{"compound": "second intermediate in the aqueous cleavage of the Zn-O bond of Zn(OH)(H2O)2-OZn(OH)(H2O)2 (a cluster model of an oxide of In, Ga, Zn or Sn, such as IGZO or ITO) by two HF", "system": "3 further explicit waters, etchant at 1 mol/L, its parts already together, a path on which the metal first binds the new group; at this point: with the bond whole and a new group other than water on the metal", "method": "ωB97M-V/SMD//B3LYP-D4", "Zn–O(leaving group) Wiberg bond index": 0.16, "charge of the departing O atom in the intrinsic atomic orbital basis [e]": -1.08}